Simulation summary

crystal, space group, method, remark, result
Hf2CN4, P-3m1, DFT-PBEsol, -, Debye temperature derived from elastic moduli 290.9 K
Ti₂Au₂AlTl, #115, DFT-HSE06, -, Debye temperature derived from elastic moduli 273.8 K
Ta₄ReMo₂Ir, #47, PET-OMAD-S (machine-learned potential), -, Debye temperature derived from elastic moduli 331.0 K
RbTlIn₂I₂Cl₂, #10, DFT-r2SCAN, -, Debye temperature derived from elastic moduli 110.5 K
Rb₂NaRhBr₆, #164, DFT-PBEsol, -, Debye temperature derived from elastic moduli 121.4 K
Li₂CuAs, #63, DFT-PBEsol, -, Debye temperature derived from elastic moduli 361.1 K; maximum phonon frequency at Γ (simulation cell) 404.3 cm^-1
Pt2Pd2Sn, C2/m, DFT-PBEsol, -, Debye temperature derived from elastic moduli 221.8 K
Sr₄Ga₂SiGeN₂, #6, DFT-r2SCAN, -, Debye temperature derived from elastic moduli 334.1 K
SrInGaO4, Imma, DFT-HSE06, -, Debye temperature derived from elastic moduli 343.8 K
Ba2MgAs2, Cmc21, DFT-PBEsol, -, Debye temperature derived from elastic moduli 227.9 K
V₃B₃C, #63, DFT-PBEsol, -, Debye temperature derived from elastic moduli 1035 K
Ni₅Cu₂, #12, PET-OMat-S (machine-learned potential), -, Debye temperature derived from elastic moduli 446.4 K
Zr₂SiGeO₈, #119, DFT-r2SCAN, -, Debye temperature derived from elastic moduli 655.2 K
K₄Cu₂SbBi, #38, DFT-PBEsol, -, Debye temperature derived from elastic moduli 154.8 K
Ag₂GeS₂Te, #36, PET-OMat-S (machine-learned potential), -, Debye temperature derived from elastic moduli 188.1 K
WCo₇Rh, #44, MACE-MPA-0 (machine-learned potential), -, Debye temperature derived from elastic moduli 477.9 K
CsRb3Pd2Se4, Cm, DFT-r2SCAN, -, Debye temperature derived from elastic moduli 172.6 K
Cs2YbBr3Cl, Immm, DFT-r2SCAN, -, Debye temperature derived from elastic moduli 134.8 K
HgZn₂Te₃, #156, DFT-PBEsol, -, Debye temperature derived from elastic moduli 185.6 K
Cs₂K₂ZnBi₂, #166, DFT-PBEsol, -, Debye temperature derived from elastic moduli 105.0 K
CdHg₂S₃, #9, Stillinger-Weber (force field), -, Debye temperature derived from elastic moduli 237.4 K
Cd₂Si₂SbPAs₂, #5, DFT-HSE06, -, Debye temperature derived from elastic moduli 302.2 K
CsRbScAgF₆, #146, DFT-PBEsol, -, Debye temperature derived from elastic moduli 210.2 K
Rh₄As₄TeSe₃, #146, DFT-HSE06, -, Debye temperature derived from elastic moduli 425.0 K
CaTaN₂, #166, DFT-PBEsol, -, Debye temperature derived from elastic moduli 610.6 K
CrFe3Co8, Cm, MACE-MPA-0 (machine-learned potential), -, Debye temperature derived from elastic moduli 414.8 K
Zr₅NbC₅, #12, DFT-PBEsol, -, Debye temperature derived from elastic moduli 644.9 K
iron(II) selenate, #31, DFT-PBEsol, not the ground state, Debye temperature derived from elastic moduli 403.8 K
Mg4In5Ga, P-1, DFT-PBEsol, -, Debye temperature derived from elastic moduli 187.8 K
Ti2CoNiSi2, Pmc21, DFT-PBEsol, -, Debye temperature derived from elastic moduli 613.9 K
In3GaAs2Sb2, Amm2, PET-MAD-S 1.6+D3(BJ) (machine-learned potential), -, Debye temperature derived from elastic moduli 222.4 K
Zr₄MoW₃Si₄, #12, PET-MAD-S 1.6 (machine-learned potential), -, Debye temperature derived from elastic moduli 370.0 K